DFT results

| Crystal | Space group | System | Method | Remark | Result |
|---|---|---|---|---|---|
| NaAuCl2 | P4/mmm | in the NaAgCl2 lattice | TPSS | doubtful | near-Fermi-level density of states (DOS, window half-width ≈ 0.2 eV) 0.138 states/eV per atom |
| SnZn3Se2Te2 | Pm | - | rev-vdW-DF2 | - | near-Fermi-level density of states (DOS, window half-width ≈ 0.2 eV) 0.275 states/eV per atom |
| NiRhCo2 | R-3m | - | PBE | - | near-Fermi-level density of states (DOS, window half-width ≈ 0.2 eV) 1.328 states/eV per atom; mean Fermi velocity ⟨v_F⟩ 2.885 10⁵ m/s; spin polarization P close to the Fermi level -60.59 %; max. atomic spin moment m_s 1.826 Bohr magnetons; polarization-averaged intraband plasma energy 6.371 eV; basal-plane Drude plasma energy ħω_p 6.746 eV |
| Mg2ZrVS6 | R3 | - | PBE | - | near-Fermi-level density of states (DOS, window half-width ≈ 0.2 eV) 0.480 states/eV per atom; spin polarization P close to the Fermi level 100 %; max. atomic spin moment m_s 1.020 Bohr magnetons |
| Co2Ag2In3Al3 | Pm | - | SCAN | doubtful | near-Fermi-level density of states (DOS, window half-width ≈ 0.2 eV) 0.297 states/eV per atom |
| hcp Ag | P6_3/mmc | (0001) biaxial strain, ε = -3.6% | PBE+D3(BJ) | - | near-Fermi-level density of states (DOS, window half-width ≈ 0.2 eV) 0.277 states/eV per atom; mean Fermi velocity ⟨v_F⟩ 13.72 10⁵ m/s; mean in-plane normal stress in the tension-positive convention -9.632 GPa |
| rock-salt ZrC | Fm-3m | - | PBE | - | near-Fermi-level density of states (DOS, window half-width ≈ 0.2 eV) 0.154 states/eV per atom; mean Fermi velocity ⟨v_F⟩ 5.625 10⁵ m/s |
| PdNi3Si4 | Pm | (001) biaxial strain, ε = +1.5% | PBE | - | near-Fermi-level density of states (DOS, window half-width ≈ 0.2 eV) 0.259 states/eV per atom |
| TiSi | Cmmm | -3.6% uniaxial strain along [001] | r2SCAN | - | near-Fermi-level density of states (DOS, window half-width ≈ 0.2 eV) 0.547 states/eV per atom; mean Fermi velocity ⟨v_F⟩ 4.764 10⁵ m/s |
| CoZrP2 | P4/nmm | under uniaxial strain of +1% in the [001] direction | PBE | - | near-Fermi-level density of states (DOS, window half-width ≈ 0.2 eV) 0.625 states/eV per atom; strain-induced change in total energy 0.859 meV atom⁻¹; uniaxial stress σ (positive in tension) 2.101 GPa |
| PtNiGe2 | Pmc2_1 | (001) biaxial strain, ε = +3.6% | PBE | - | near-Fermi-level density of states (DOS, window half-width ≈ 0.2 eV) 0.380 states/eV per atom; mean in-plane normal stress in the tension-positive convention 4.419 GPa |
| ordered W0.5Mo0.5Co3 | P-6m2 | - | WC | - | near-Fermi-level density of states (DOS, window half-width ≈ 0.2 eV) 0.883 states/eV per atom; spin polarization P close to the Fermi level -2.71 %; max. atomic spin moment m_s 0.263 Bohr magnetons |